Computed values

Sc₃ZrNi₂ in Pmc2₁, no. 26 by DFT (r2SCAN) => average Bader charge of Sc 1.33 e, average Bader charge of Zr 1.01 e, average Bader charge of Ni -2.50 e
CsTl₂InF₆ in R3̄m, no. 166 by DFT (r2SCAN) => E_form -2.52 eV/atom
K₂Nd(NO₃)₅·2H₂O in Fdd2, no. 43 by DFT (r2SCAN) => E_form -1.06 eV/atom
CsAmTe₂ in R3̄m, no. 166 by r2SCAN+rVV10 => magnetic polarization J 0.43 T, electron spin polarisation at εF 100 %
Co2CrS4 in Imma by DFT (r2SCAN) => maximum spin moment within an atomic sphere 2.64 Bohr magnetons, altermagnetic stabilisation energy, min E_other − min EAM -11 meV per magnetic atom
Sr₂TiRuO₆ in P4/mmm, no. 123 by DFT (r2SCAN) => computed band-gap energy 0.00 eV
Na₃TiV₂Te₆ in C2/m, no. 12 by r2SCAN+rVV10 => m(Ti) 0.22 Bohr magnetons, m(V) 2.30 Bohr magnetons
Sc6IrGe2 in P-62m by DFT (r2SCAN) => colour parameter L* 71, a* -1, CIELAB b* (+ yellow, − blue) 1, C* value in CIELAB color space 2
NaCd2ScCl8 in P2/m by r2SCAN+rVV10 => valence-band separation Ev1 − Ev2 0.00 eV
Zr₄BN in Imma, no. 74 by DFT (r2SCAN) => second-order elastic constant C11 246 GPa, second-order elastic constant C12 42.5 GPa, second-order elastic constant C13 92.1 GPa, second-order elastic constant C22 209 GPa, second-order elastic constant C23 113 GPa, second-order elastic constant C33 176 GPa
NiMnFeSe₃ in P2₁/m, no. 11 by r2SCAN+rVV10 => computed band-gap energy 0.00 eV
C₆HF₃N₄ in P2₁2₁2₁, no. 19 by r2SCAN+rVV10 => average Bader charge of C 1.07 e, average Bader charge of H 0.56 e, average Bader charge of N -1.24 e, average Bader charge of F -0.67 e
CeAl₄ in I4/mmm, no. 139 by DFT (r2SCAN) => normalized volume derivative of the magnetic moment, (V/M)(dM/dV) 1.35, bulk modulus B 68.8 GPa
Ti₃NiSi₃ in C2/m, no. 12 by DFT (r2SCAN) => imaginary part of the interband dielectric function at 3 eV 14, imaginary part of the interband dielectric function at 5 eV 10
TaFe₂Ni in P4/mmm, no. 123 by DFT (r2SCAN) => absorptive part ε2 of the interband dielectric function averaged from 800 to 2500 nm 27
Rb₃Nb₂Br₉ in P6₃/mmc, no. 194 by hybrid DFT (HSE06) => computed band-gap energy 1.16 eV
Sc₄Ir₂CuZn in R3̄m, no. 166 by DFT (r2SCAN) => dip position in the reflection spectrum 540 nm, reflectivity at the bottom of the spectral dip 35 %
SrLaTi₂O₆ in I4̄2m, no. 121 by hybrid DFT (HSE06) => magnitude of the largest Ti magnetic moment within atomic spheres 0.34 Bohr magnetons
Rb₂NbCl₆ in Fm3̄m, no. 225 by r2SCAN+rVV10 => average Bader charge of Rb 0.88 e, average Bader charge of Nb 2.20 e, average Bader charge of Cl -0.66 e
Ti₇SiN₈ in Fm3̄m, no. 225 by DFT (r2SCAN) => C_abs/V of a small sphere in water (400–700 nm) 43 μm²/μm³, C_abs/V of a small sphere in water (700–1350 nm) 3.7 μm²/μm³
PbCoPaO₅ in C2/c, no. 15 by r2SCAN+U shifted to the HSE06 gap => refractive index at 589 nm at 17° to the c axis 2.18, principal refractive index at 589 nm (40° from a) 2.30, refractive index for 589 nm light polarised parallel to the b-axis 2.31
CsNaAg₂Po₂ in P3̄m1, no. 164 by r2SCAN+rVV10 => average Bader charge of Cs 0.73 e, average Bader charge of Na 0.83 e, average Bader charge of Ag -0.06 e, average Bader charge of Po -0.72 e
CsKTl₂Cl₈ in I4̄, no. 82 by r2SCAN+rVV10 => mean Cs Bader volume 35.8 Å3, mean K Bader volume 21.7 Å3, mean Tl Bader volume 20.7 Å3, mean Cl Bader volume 34.2 Å3
Cu5AlP in P4/mmm by DFT (r2SCAN) => dip position in the reflection spectrum 490 nm, reflectivity at the bottom of the spectral dip 45 %